Computed values

HSE06 hybrid DFT predicts that As2Ga2InN [Imm2, orthorhombic] has a V/N of 20 Å³/atom.
rMS-RPBEl predicts that Ga5N4P [R3m, rhombohedral] has a V/N of 13 Å³/atom.
r²SCAN+D3(BJ)-ATM gives Al6Cu2Nb3Ti [R3m, rhombohedral] a formation enthalpy of -0.5 eV/atom.
HSE06 hybrid DFT gives CHf3N3Zr [Pm-3m, cubic] a formation enthalpy of -1.8 eV/atom.
DFT-LDA gives Na2CuPS4 [I-4] (remark: doubtful: it relaxed to a cell whose proportions differ from the given one's by over 8%) a calculated minimum direct energy gap of 1.977 eV.
AM05 gives BaFTe2Y [P4/mmm, tetragonal] a calculated band gap of 0.7 eV.
r2SCAN meta-GGA gives AcNaPb2S2Se2 [Imm2, orthorhombic] an average electron effective mass of 0.18 m_e.
HSE06+D3(BJ) predicts that STe5Zn6 [Cm, monoclinic] has a wavenumber of the lowest-lying optical phonon at the Brillouin zone centre (negative if imaginary) of 41.39 cm-1.
PBEsol+D3 predicts that AlBN2 [P3m1, trigonal] (at 4 GPa) has a calculated band gap of 4.0 eV.
HSE06 hybrid DFT gives F6Na2Ti [P-31m, trigonal] a calculated minimum direct energy gap of 7.176 eV.
BLYP predicts that AuCaPtSr [F-43m, cubic] has a formation enthalpy of -1.0 eV/atom.
HSE06 hybrid DFT predicts that NbTaW2Si2 [Fmm2] (on the lattice of HfTaW2Si2) has a near-Fermi-level density of states (DOS, window half-width ≈ 0.2 eV) of 0.560 states/eV per atom.